{"compound": "h-BN", "system": "Mg replacing B next to O replacing N (Mg_{B}–O_{N}), at the measured lattice, charge +1, spin 1/2, about Cs symmetry, nucleus: B with 3 N at 1.43 to 1.47 Å, 1.43 Å from the atom with the most spin, mean of 2 alike", "method": "r2SCAN on HSE06 geometries", "¹¹B quadrupolar coupling constant C_Q [MHz]": 3.65, "Voronoi spin population of the atom [electrons]": 0.007}